Computed values

Within DFT (r2SCAN), P substituting for S in BeZnS2 [P-4m2] (1 in 16) is found to have an a-axis length of 3.597 angstrom, a unit-cell edge length c of 5.237 angstrom, an average of the 4 shortest interatomic distances from the doping site of 2.247 angstrom and a volumetric strain based on volume per atom of 0.281 %.
A neutral Al-on-Sb antisite defect in In3AlP3Sb [Pm] (32-atom supercell) was studied in HISS (remark: doubtful: the k-points may have missed a band edge, or a crossing of bands), where its calculated largest eigenvalue gap in the neighborhood of the Fermi level equals 0.676 eV and its calculated E_LUMO − E_HOMO equals 0.676 eV.